Simulation summary

1. LaCu2InO4 (P-3m1), +1.5% biaxial strain in the (0001) plane: OFR2 energy relative to the unstrained cell 2.846 meV/atom, mean in-plane stress, positive in tension 2.291 GPa
2. RbKCaH4 (I4mm), +5.4% shear strain between [001] and [100]: DFT (PBEsol) energy relative to the unstrained cell 2.089 meV/atom, shear stress 0.626 GPa
3. hexagonal Ga2S3, (0001) biaxial strain, ε = +2%: DFT (PBEsol) energy relative to the unstrained cell 3.283 meV/atom, mean in-plane stress, positive in tension 1.153 GPa
4. K2FeGeTe4 (I-42m), uniaxial strain ε = -1% along [001]: SevenNet-l3i5+D3(BJ) (machine-learned potential) energy relative to the unstrained cell 0.312 meV/atom, uniaxial stress, positive in tension -0.327 GPa